Computed values

- W3GeSi5 (Cm, no. 8), +1.2% biaxial strain in the (001) plane: PET-OMAD-S (machine-learned potential) energy relative to the unstrained cell 5.388 meV/atom, mean in-plane stress, positive in tension 5.263 GPa
- ordered Mg0.2Zn0.8S (R3m, no. 160): SevenNet-0 (machine-learned potential) lowest optical phonon at the zone centre (negative if imaginary) 46.37 cm⁻¹
- BiScO3 (Pm-3m, no. 221): PBEsol+U computed band gap 0.77 eV
- La5Pb3 (P63/mcm, no. 193), +2.4% biaxial strain in the (0001) plane: r²SCAN strain normal to the (0001) plane -2.067 %
- ordered In0.5Ga0.5S, sheet, +1.5% biaxial strain in its plane: r²SCAN energy relative to the unstrained cell 3.729 meV/atom, mean in-plane stress, positive in tension 1.385 N/m
- HfMoFe2Sb2 (R3m), +1.5% biaxial strain in the (0001) plane, other dimensions held: PBEsol energy relative to the unstrained cell 8.790 meV/atom, mean in-plane stress, positive in tension 5.457 GPa
- HYO2 (Pmn21, no. 31): r²SCAN (remark: without LO-TO splitting) highest zone-center phonon frequency 3092 cm⁻¹
- ordered AlP0.2Sb0.8 (R3m, no. 160): PET-OMat-S (machine-learned potential) (remark: without LO-TO splitting) highest zone-center phonon frequency 410 cm⁻¹
- fcc Pd: PBE elastic constant C44 67.42 GPa, Poisson's ratio (Hill average) 0.388, longitudinal speed of sound in a polycrystal 4.438 km/s, transverse speed of sound in a polycrystal 1.898 km/s, elastic Debye temperature 257.8 K [experiment: C44 71.7 GPa (single crystal), Poisson's ratio 0.372, longitudinal speed of sound 4540 m/s (fcc, 293 K), transverse speed of sound 1900 m/s (fcc), Debye temperature 275 K (fcc, calorimetric, approximate)]
- γ-TiH (P42/mmc, no. 131), at 10 GPa: PBEsol computed band gap 0.00 eV
- InAl5Sb6 (P31m, no. 157), -2.4% biaxial strain in the (10-10) plane: MACE-MPA-0+D3(BJ) (machine-learned potential) energy relative to the unstrained cell 9.837 meV/atom, mean in-plane stress, positive in tension -2.193 GPa
- YGaAlN3 (Cm), +1.5% uniaxial strain along [100]: mBJ hole mass (harmonic mean over directions) 1.380 m_e
- ordered Zn0.5Hg0.5S (R3m, no. 160): r²SCAN volume 22.7 Å³ per atom
- LiSbSe2, sheet, -1% biaxial strain in its plane: PBEsol (remark: without LO-TO splitting) highest zone-center phonon frequency 273 cm⁻¹
- Pb3Ge7C2 (Cm), on the lattice of Sn3Ge7C2: r²SCAN mean distance to the nearest neighbour 2.269 Å, mean distance from the Pb site to its 4 nearest neighbours 2.596 Å
- ordered NiGe0.5Si0.5 (Pmm2, no. 25): MACE-MPA-0 (machine-learned potential) volume 12.4 Å³ per atom
- Y2GeSiO7 (C2/m, no. 12), C2/m order with 100% unlike pairs: PBEsol volume 13.5 Å³ per atom
- CoPd2Si6 (Immm, no. 71): MACE-MPA-0 (machine-learned potential) lowest optical phonon at the zone centre (negative if imaginary) 72.46 cm⁻¹
- HfSnSi2O8 (Pm): r²SCAN computed band gap 3.02 eV
- zircon-type ZrSiO4, -4.5% uniaxial strain along [110]: PET-MAD-S 1.6 (machine-learned potential) energy relative to the unstrained cell 10.68 meV/atom, uniaxial stress, positive in tension -6.904 GPa
- tetragonal BaTiO3 (P4mm, no. 99), +1% uniaxial strain along [001]: rigid-ion Morse (force field) (remark: doubtful) energy relative to the unstrained cell 0.522 meV/atom, uniaxial stress, positive in tension 1.274 GPa
- ordered Ga0.75In0.125Al0.125N (P-42m, no. 111): PBE+D4 volume 11.9 Å³ per atom
- ordered Ga0.75Al0.25As (P-4m2, no. 115), +2% biaxial strain in the (001) plane: PBE (remark: without LO-TO splitting) highest zone-center phonon frequency 353 cm⁻¹
- BePbSTe (R3m): LDA density 7.114 g/cm³, mean distance to the nearest neighbour 2.336 Å, lattice constant a 3.358 Å, lattice constant c 26.96 Å, mean distance from the Be site to its 3 nearest neighbours 2.045 Å